Tl₅Cl₉ in R-3c, at 6 GPa
functional: r2SCAN
directionally averaged hole effective mass (harmonic mean): 1.698 m_0

Na2BiSbO6 in R3
functional: PBE+D3(BJ)
remark: doubtful
directionally averaged hole effective mass (harmonic mean): 5.804 m_0